First-principles data

Q: What does PBEsol give for a neutral Cu-on-Nb antisite (3-fold site) in CCuNb2S2 (P3m1) (relative to the pure elements, supercell of 24 atoms)?
A: The energy of formation is 3.56 eV.

In experiments on bulk AgF (Fm-3m), the smallest direct gap is 4.63 eV (single crystal, direct transition at zone centre).
Task: estimate the HSE12 result for the (10-10) surface of AgF (P63/mmc) (13.2 Å film) (remark: doubtful).
Answer: computed Eg^dir 1.819 eV

Task: estimate the HSE06 result for Si substituting for Ge in Mn2Ge (P63/mmc) (1 in 12) (remark: doubtful: it includes the strain energy of another functional's geometry).
Answer: energy of substitution -0.12 eV

Q: What does PBEsol give for a substitutional Rh impurity at the Co site in Co2Cu3Hf3 (P31m) (substitution level 1/6)?
A: The energy of substitution is -0.46 eV.

Q: What does optB88-vdW give for the AgHf2Zn2 (100) surface (P4/mbm) (10.0 Å slab)?
A: The computed bandgap is 0.00 eV.

Task: estimate the WC result for Zn substituting for In in InSn (Pmmn) (25% Zn).
Answer: mean density of states in a window of roughly ±0.4 eV centred on EF 0.474 states/eV per atom

Task: estimate the r2SCANh result for a neutral vanadium vacancy defect in F6MoV (R-3) (periodic cell with 32 atoms).
Answer: computed widest DOS gap near the Fermi level EF 1.223 eV, computed gap between the highest occupied and lowest unoccupied levels 1.223 eV, total magnetic moment per cell 15 μ_B and maximum atom-resolved spin moment 1.972 μ_B

Task: estimate the r2SCAN result for the Au2S4SnSr (100) surface (I222) (16.2 Å slab).
Answer: surface energy σ 0.43 J m⁻²

Q: What does LDA give for a substitutional Se impurity at the S site (site 2 of 3) in ordered GaTe0.625S0.375 (P3m1) (substitution level 1/9) (remark: doubtful: it includes the strain energy of another functional's geometry)?
A: The energy of substitution is 0.15 eV.

Task: estimate the HLE17 result for cubic GaMo4S8.
Answer: mean density of states in a window of roughly ±0.4 eV centred on EF 0.444 states/eV per atom, DOS spin polarization near EF -34.61 % and maximum atom-resolved spin moment 0.247 μ_B

Q: What does r2SCAN+D3(BJ)-ATM give for the AsSSc (100) surface (P4/nmm) (10.9 Å slab)?
A: The ionization potential (IP) is 5.09 eV.

Task: estimate the PBEsol result for a substitutional Mo impurity at the Nb site in CrN4NbTi2 (P2/m) (substitution level 1/4).
Answer: mean density of states in a window of roughly ±0.4 eV centred on EF 0.505 states/eV per atom, DOS spin polarization near EF 2.59 %, total magnetic moment per cell 6.518 μ_B and maximum atom-resolved spin moment 1.677 μ_B